Q: What does r²SCAN+D3(BJ) give for the (1 0 1) face of tetragonal tantalum germanide (Ta<sub>2</sub>Ge) (I4/mcm) (10.0 Å film)?
A: The density of states within about 0.2 eV of the Fermi energy is 0.687 states/eV per atom.

Q: What does rSCAN give for a neutral Ge vacancy in orthorhombic SnGe<sub>2</sub>SiO<sub>8</sub> (Cmmm) (24-atom cell, from the pure elements) (remark: doubtful: it includes the strain energy of another functional's geometry)?
A: The energy of formation is 11.66 eV.

Task: estimate the HSE result for a substitutional Au impurity at the Pb site (next to 5 Se and 1 Te) in orthorhombic ordered PbSe<sub>0.4</sub>Te<sub>0.6</sub> (Fmmm) (1 in 15) (remark: doubtful: it includes the strain energy of another functional's geometry).
Answer: energy of substitution 1.96 eV

Task: estimate the HSE result for cubic cesium potassium molybdenum fluoride (Cs<sub>2</sub>KMoF<sub>6</sub>) (Fm-3m).
Answer: calculated maximum gap around the Fermi energy 4.138 eV, calculated electronic gap between occupied and empty levels 4.138 eV and highest spin moment of any atom 1.993 μ_B

Task: estimate the r²SCAN+D3(BJ) result for HfSn2S4Se2 (C2/m) (remark: doubtful).
Answer: hole effective mass m<sub>h</sub>* harmonically averaged over directions 0.520 m_e

Q: What does r²SCAN+SOC give for the orthorhombic KTlCdSnTe<sub>4</sub>(0 1 0) surface (I222) (16.8 Å film)?
A: The surface formation energy is 0.17 J/m².

Task: estimate the HSE result for a substitutional Se impurity at the P site (site 4 of 4) in triclinic zirconium phosphide (Zr<sub>7</sub>P<sub>4</sub>) (P-1) (1 in 16).
Answer: energy of substitution 0.56 eV

Task: estimate the HSEsol result for the (001) surface of CaPtSi (P213) (6.3 Å film) (remark: doubtful: it includes the strain energy of another functional's geometry).
Answer: surface formation energy 1.44 J/m²

Task: estimate the optB88-vdW result for monoclinic HfZr<sub>2</sub>S<sub>2</sub>Te<sub>2</sub>Se<sub>2</sub> (Cm).
Answer: density of states within about 0.4 eV of the Fermi energy 0.216 states/eV per atom

Task: estimate the GGA-PBEsol result for a neutral Sn-on-Si antisite (next to 2 Ge and 2 Si) in Si2GeSn (I212121) (32-atom cell, from the pure elements).
Answer: energy of formation 0.11 eV

Task: estimate the HSE result for the (11-20) face of rhombohedral barium thorium antimonide (BaThSb<sub>2</sub>) (R-3m) (11.5 Å film).
Answer: calculated band gap E<sub>g</sub> 0.36 eV

Q: What does HSE give for a neutral Ga vacancy (site 1 of 5) in monoclinic Ga<sub>5</sub>AlN<sub>5</sub>As (Cm) (36-atom cell, from the pure elements) (remark: doubtful: it includes the strain energy of another functional's geometry)?
A: The energy of formation is 1.43 eV.

Q: What does r²SCAN+SOC give for cubic intermetallic TiPtCu<sub>4</sub> (F-43m)?
A: The density of states within about 0.4 eV of the Fermi energy is 0.464 states/eV per atom.

Task: estimate the PET-OMat-S (machine-learned potential) result for the hexagonal intermetallic IrCo<sub>5</sub>(10-10) surface (P-62m) (3.8 Å film).
Answer: surface formation energy 2.49 J/m²

Task: estimate the r²SCAN result for the orthorhombic GdSeO<sub>3</sub>Cl(0 1 0) surface (Pnma) (10.5 Å film).
Answer: CBM depth below vacuum 3.16 eV

Task: estimate the MACE-MPA-0 (machine-learned potential) result for a neutral Ag interstitial in NaAgO (Cmme) (24-atom cell, from the pure elements).
Answer: energy of formation 2.07 eV

Task: estimate the PET-MAD-S 1.6 (machine-learned potential) result for the (010) surface of Pt5In (C2/m) (8.5 Å film).
Answer: surface formation energy 2.00 J/m²

Task: estimate the GGA-PBEsol result for the hexagonal intermetallic ZrPdAg(10-10) surface (P6<sub>3</sub>/mmc) (12.3 Å film).
Answer: E<sub>vac</sub> − E<sub>F</sub> 3.41 eV

Task: estimate the r²SCAN result for a thin (001)-oriented layer of calcium indium fluoride (CaInF<sub>6</sub>) (about 13 Å thick).
Answer: E<sub>vac</sub> − E<sub>F</sub> 10.06 eV

Task: estimate the PET-OMAD-S (machine-learned potential) result for a neutral Mo vacancy (next to 7 Nb and 1 Ti) in orthorhombic intermetallic TiNb<sub>5</sub>Mo<sub>6</sub> (Immm) (24-atom cell, from the pure elements).
Answer: energy of formation 2.55 eV

Task: estimate the HSEsol result for orthorhombic intermetallic Ni<sub>3</sub>Al (Pmmn).
Answer: density of states within about 0.2 eV of the Fermi energy 0.521 states/eV per atom

Q: What does GGA-PBEsol give for the (0 1 0) face of orthorhombic mercury zinc sulfide (HgZn<sub>2</sub>S<sub>3</sub>) (Fdd2) (5.9 Å film)?
A: The calculated smallest valence-to-conduction band gap at the same k-point is 1.759 eV.

Q: What does HSE give for orthorhombic intermetallic La<sub>2</sub>Pd<sub>2</sub>ZnSn (Pmc2<sub>1</sub>)?
A: The formation energy is -0.93 eV atom⁻¹.

Q: What does GGA-PBEsol give for a substitutional P impurity at the C site (site 3 of 5) in monoclinic TiSi<sub>4</sub>C<sub>5</sub> (Cm) (10% P)?
A: The calculated maximum gap around the Fermi energy is 1.089 eV and the calculated electronic gap between occupied and empty levels is 0.000 eV.